With DFT-PBEsol, we obtain for Sc6FeSb2 (space group P-62m) a magnetic moment per atom of 0.00 μB/atom.
With DFT-r2SCAN, we obtain for Li2Nb4O11 (space group C2/c) a magnetic moment per atom of 0.00 μB/atom.
Calculations on the (102) surface of ScCu (space group Pnma) with DFT-r2SCAN yield a specific surface energy of 1.42 J/m2.
Calculations on eta-carbide-type Zr4Pt2O with DFT-r2SCAN yield a calculated bandgap energy of 0.00 eV.
With DFT-r2SCAN, we obtain for LuPtAs (space group P63/mmc) a ΔEf of -1.27 eV/atom.
With DFT-r2SCAN, we obtain for a neutral Al vacancy in Y2AlTe (space group Cmcm) a total magnetic moment change ΔM upon vacancy formation of 0.00 Bohr magnetons.
Calculations on the (1 0 3) Fe3AlSi2 surface (space group P4/mmm) (non-spin-polarized) with DFT-PBEsol yield an electron work function of 4.98 eV.
With r²SCAN+rVV10, we obtain for Y3HfSb5 (space group P63/mcm) a volume of 25.7 Å3/atom.
With r²SCAN+rVV10, we obtain for Cs2Ge2S5 (space group C2/c) a shear modulus μ of 7 GPa and an E of 17 GPa.
Calculations on 6-manganese tetraphosphide (space group P-1) with DFT-r2SCAN yield a magnetic moment per atom of 0.00 μB/atom.
Calculations on Sc3MgIn4 (space group I4/mmm) with DFT-r2SCAN yield a volume of 22.1 Å3/atom.
With r²SCAN+rVV10, we obtain for the (10-2) surface of Ac2OsO6 (space group P21/c) a specific surface energy of 0.76 J/m2.
Calculations on the (01-12) Sc3Ti5N8 surface (space group R-3m) with the study of adsorption in BEEF-vdW (on RPBE's structures) yield a BEEF-vdW ensemble uncertainty in the H adsorption energy of 0.22 eV.
With DFT-r2SCAN, we obtain for the (10-10) Ti2MnFe3 surface (space group P63/mmc) a r²SCAN ΔE_ads(H) of -0.97 eV, a r²SCAN ΔE_ads(O) of -3.02 eV and a r²SCAN adsorption energy difference ΔE_H* − ΔE_O* of 2.05 eV.
Calculations on YZr2N3 (space group Immm) with DFT-r2SCAN yield a magnetic moment per atom of 0.00 μB/atom.
Calculations on Y4BS3 (space group R-3m) with r²SCAN+rVV10 yield a density ρ of 4.64 g/cc, a decomposition energy ΔEd (compound minus competing phases) of 117 meV/atom, an energy of cohesion of 5.92 eV/atom and a DOS(EF) of 0.39 per eV per atom.